Na6InSn2 in R-3m by r2SCAN => magnetic moment 0.0 μB/atom
ordered ZnTe0.25S0.75 in R3m by Boltzmann equation in r2SCAN+rVV10 => share of the lattice thermal conductivity that is tunnelling between modes at 300 K by the Boltzmann equation in r2SCAN 2.00 %, ratio of the best direction's lattice thermal conductivity to the worst's at 300 K by the Boltzmann equation in r2SCAN 1.43, lattice thermal conductivity in its worst direction at 300 K by the Boltzmann equation in r2SCAN 8.93 W/(m K), mean width of the phonons, as a share of their frequency, at 300 K by the Boltzmann equation in r2SCAN 1.80 %, mean lattice thermal conductivity in r2SCAN with dispersion forces at 300 K 11.5 W/(m K)
Pd2PtCu in Cmmm, (021) surface by r2SCAN => surface energy 1.6 J/m2
PbSn4Te5 in I4/mmm by r2SCAN+rVV10 => volume 32 Å³/atom
hexagonal lithium iodate by r2SCAN+U => shear modulus 24 GPa, Young's modulus 59 GPa [measured: shear modulus = 21.84 GPa (hexagonal, 293 K, Hill average from single-crystal elastic constants, ultrasonic pulse), Young's modulus = 55 GPa]
Sr4Hf3TiO12 in P-1 by PBE0 => magnetic moment 0.0 μB/atom
Hg3ZnTe4 in I-42m, temperature: 300 by Boltzmann equation in PET-MAD, on a structure that the potential relaxed and DFT didn't => mean lattice thermal conductivity at 300 K by the Boltzmann equation in a learned potential 1.06 W/(m K), lattice thermal conductivity in its best direction at 300 K by the Boltzmann equation in a learned potential 1.08 W/(m K), lattice thermal conductivity in its worst direction at 300 K by the Boltzmann equation in a learned potential 1.02 W/(m K), ratio of the best direction's lattice thermal conductivity to the worst's at 300 K by the Boltzmann equation in a learned potential 1.06, mean lattice thermal conductivity with one isotope of each element at 300 K by the Boltzmann equation in a learned potential 1.06 W/(m K), mean width of the phonons, as a share of their frequency, at 300 K by the Boltzmann equation in a learned potential 5.71 %
Ce3Th4O14 in C2/m by r2SCAN => density 8.80 g/cm³, energy above competing phases 8 meV/atom, cohesive energy 7.58 eV/atom